LaRhBe4Si2 (lanthanum rhodium beryllium silicide) (P4/mmm) by r2SCAN+rVV10 -> mean atomic volume 14.5 Å^3/atom
ZrBr2 (zirconium bromide) (C2/m) by derived from perturbation theory for the dielectric response (r2SCAN) -> maximum principal refractive index n_max 4.57, largest principal Born effective charge of Zr 2.29 e
SrGaGe (P-6m2) by r²SCAN -> width of the spectral range with hyperbolic behavior 0.10 eV, chroma C* 12, CIE L* 67, CIE a* -8, yellowness (b*) -8, minimum plasma energy over polarizations 3.14 eV
SrSc2S4 (strontium scandium sulfide) (P2/m), temperature: 300 by Boltzmann equation in PET-MAD, on a structure that the potential relaxed and DFT didn't -> κC/(κP + κC) at room temperature (phonon BTE, ML potential) 3 %, proportion of heat-carrying phonon scattering due to 4-phonon interactions at room temperature (Peierls-Boltzmann equation, machine-learning force field) 4 %, phonon mean-free-path at a normalised accumulated thermal conductivity of 0.5 at room temperature (Peierls–Boltzmann equation, ML interatomic potential) 19.6 nm
CsZnGaSe3 (cesium zinc gallium selenide) (Amm2), temperature: 300 by Boltzmann equation in PET-MAD, on a structure that the potential relaxed and DFT didn't -> Tr(κL)/3 at room temperature (BTE, ML interatomic potential) 0.62 W/m·K, maximum directional lattice thermal conductivity κ_lat at room temperature (BTE with MLIP force constants) 0.84 W/m·K, smallest principal value of the MLIP-based BTE lattice thermal conductivity tensor at room temperature 0.18 W/m·K, MLIP-based Boltzmann-transport lattice thermal conductivity anisotropy (highest/lowest direction) at room temperature 4.66, orientation-averaged phonon thermal conductivity at room temperature excluding phonon-isotope scattering (BTE with MLIP force constants) 0.63 W/m·K, average phonon linewidth-to-frequency ratio at room temperature from the Boltzmann transport equation with a machine-learned interatomic potential 3.2 %
NiCu6H2 (nickel copper hydride) (R-3m) by r²SCAN -> mean atomic volume 9.4 Å^3/atom
KIn4 (I4/mmm) by r²SCAN -> mean atomic volume 30.0 Å^3/atom
Rb2O2 (rubidium oxide) (Immm) by r²SCAN -> E_form -1.12 eV per atom [lab value: formation enthalpy -1.22 eV/atom (298 K)]
La2YNb3O12 (lanthanum yttrium niobium oxide) (C2/c) by HSE06 -> calculated energy gap 5.30 eV
ZrCl4 (zirconium chloride) (Pca21) by the Bethe-Salpeter equation (on r2SCAN's bands) -> total oscillator strength of the first bright excitonic transition 0.21 per nm³, ΔEST 213.6 meV, lowest bright exciton oscillator strength for optimally polarised light 0.6 per nm³, BSE binding energy of the lowest singlet exciton 1.874 eV, energy of the first bright exciton relative to the lowest singlet 658 meV
Tl3SeI (I4mm) by r2SCAN+rVV10 -> density 8.48 g/cm3, E_coh per atom 2.70 eV per atom
Cd7In2Te10 (C2) by r2SCAN+rVV10 -> net spin moment 0.00 μB per atom